DFT results

## Ge2BiGaTe5 in R3m
r²SCAN+rVV10 results
unit-cell edge length a: 4.171 Å
c-axis lattice parameter: 52.32 Å

## ordered Hf₀.₅Ti₀.₅Rh₃ in P4/mmm
r2SCAN results
unit-cell edge length a: 5.480 Å
c-axis lattice parameter: 3.860 Å

## Ti₃CrC₄ in R3̄m
PBEsol results
unit-cell edge length a: 2.986 Å
c-axis lattice parameter: 29.24 Å

## Sr₄GeSeI₂ in P2/m
r2SCAN results
unit-cell edge length a: 8.001 Å
b lattice parameter: 4.654 Å
c-axis lattice parameter: 8.338 Å

## rocksalt zirconium mononitride in Fm3̄m, Pd_Zr defect, 1 in every 16 substituted
r2SCAN results
unit-cell edge length a: 4.599 Å
mean distance between the dopant and its 6 nearest neighbours: 2.461 Å
per-atom volume change ΔV/V_0: 0.818 %

## molybdenum sesquioxide (Mo₂O₃) in R3̄c
r2SCAN results
unit-cell edge length a: 4.651 Å
c-axis lattice parameter: 16.82 Å
mass per unit volume: 7.584 g/cm³
mean NN distance: 2.051 Å
Mo–neighbour distance averaged over the 6 closest atoms: 2.091 Å

## ordered Cd₀.₅Zn₀.₅S in P3m1
PBEsol results
unit-cell edge length a: 3.938 Å
c-axis lattice parameter: 6.531 Å
mass per unit volume: 4.580 g/cm³
mean NN distance: 2.373 Å
Cd–neighbour distance averaged over the 4 closest atoms: 2.492 Å

## Zr₄Ir₃Co in Pm
r2SCAN results
unit-cell edge length a: 5.329 Å
b lattice parameter: 4.400 Å
c-axis lattice parameter: 6.088 Å
mass per unit volume: 11.64 g/cm³
mean NN distance: 2.624 Å
Ir–neighbour distance averaged over the 11 closest atoms: 2.878 Å

## Ga₅Ge in Cmmm
r2SCAN results
unit-cell edge length a: 4.788 Å
b lattice parameter: 11.75 Å
c-axis lattice parameter: 3.872 Å
mass per unit volume: 6.422 g/cm³
mean NN distance: 2.752 Å
minimum distance between any two atoms: 2.749 Å

## Co₅Ni in Pm
r2SCAN results
unit-cell edge length a: 2.469 Å
b lattice parameter: 3.999 Å
c-axis lattice parameter: 6.571 Å
mass per unit volume: 9.206 g/cm³
mean NN distance: 2.453 Å
Ni–neighbour distance averaged over the 12 closest atoms: 2.466 Å

## Sc₄PdNi₂Zn in R3̄m
r2SCAN results
unit-cell edge length a: 4.571 Å
c-axis lattice parameter: 22.40 Å
mass per unit volume: 5.765 g/cm³
mean NN distance: 2.783 Å
minimum distance between any two atoms: 2.771 Å

## BaCo₂S₃ in Cmcm, I_S defect (4-fold site), 1 in every 12 substituted
r2SCAN results
unit-cell edge length a: 8.524 Å
b lattice parameter: 11.10 Å
c-axis lattice parameter: 5.500 Å
mean distance between the dopant and its 4 nearest neighbours: 2.694 Å
per-atom volume change ΔV/V_0: 3.003 %

## nickel(II) orthosilicate (Ni₂SiO₄) in Fd3̄m, P_Si defect, 1 in every 8 substituted
r2SCAN results
unit-cell edge length a: 8.049 Å
mean distance between the dopant and its 4 nearest neighbours: 1.556 Å
per-atom volume change ΔV/V_0: 0.273 %

## PbN₂S₂ in P2₁2₁2₁
r²SCAN+rVV10 results
unit-cell edge length a: 4.136 Å
b lattice parameter: 7.395 Å
c-axis lattice parameter: 12.78 Å

## TaGaOCl₄, 2D form
HSE06 results
unit-cell edge length a: 3.898 Å
b lattice parameter: 7.209 Å
vertical distance between the top and bottom atoms: 3.335 Å

## black P in Cmce, Cl substituting for P, 1 in 24
r²SCAN+D3(BJ) results
unit-cell edge length a: 3.308 Å
b lattice parameter: 10.77 Å
c-axis lattice parameter: 4.404 Å
mean distance between the dopant and its 3 nearest neighbours: 2.619 Å
per-atom volume change ΔV/V_0: 1.204 %